formula  system  theory  remark  result
amorphous Al$_2$O$_3$ on single-layer MoS$_2$  Mo atom (bonded to 5 S at 2.36 to 2.38 Å; 2.3 Å from the defect's centre; 3.0 Å into the monolayer MoS2 from the other interface) at an S vacancy (charge -1; spin moment 1 μB; 1.6 Å into the monolayer MoS2 from the interface) in a stack  PBEsol ΔSCF on HSE06+D3(BJ) geometries  atoms' shifts narrowly missed their lab check; one small model of the interface; includes a move of the unpaired electrons, which photoemission may not show  final-state (screening) part of the Mo 3d shift (relative to the same atom without the defect) -0.20 eV
Ga dangling bond with three N back-bonds plus an added O atom near the interface between SiO$_2$ and the polar faces of Al$_{0.25}$Ga$_{0.75}$N  0.6 Å into the Al0.25Ga0.75N from interface 1, the metal face, (0001), of Al0.25Ga0.75N against SiO2  hybrid DFT (HSE06)  one site in one model; the site was built around H, so may be tight; a lower structure may be missing; the passivant doesn't stay bonded at the defect; the defect moves or rebonds away from this site; not checked against measurements  binding energy (positive if bound) relative to a free O atom (charge +1 before and after) 2.54 eV; binding energy (positive if bound) relative to a free O atom (Fermi level at the VBM of Al0.25Ga0.75N) 2.54 eV
bond-breaking step RhCl(PF3)2* → Rh(PF3)2* + chlorine adatom on rhodium (211) with a preadsorbed CH3 density of 7.9 nm⁻²  slab area 1.78 × 10⁻¹⁴ cm² per cell  RPBE//rev-vdW-DF2  the barrier may be too high, as the path starts above the reactants' lowest state; the saddle has no imaginary mode on a rigid slab; the layer rearranges into a higher form than its reference, and a lower one may exist; the search may have missed a lower arrangement of the layer; the clean surface's value is doubtful  energy of the transition state less that on the clean surface, both relative to the gas 5.37 eV
gaseous Mo(O)MeCl  name: chloro(methyl)oxomolybdenum  binary-encounter-Bethe (BEB) theory on G0W0 levels//ωB97X-D3(BJ)  not checked against measurements  peak total electron-impact ionization cross section 13.2 Å²; electron energy at the peak of the ionization cross section 75 eV